First-principles data

When MgZnO2 (P3m1) (P3m1 order with 33% unlike pairs) is calculated with PBEsol+D3, the total energy with respect to the P3m1 configuration with 17% unlike-atom pairs is -1.696 meV per atom.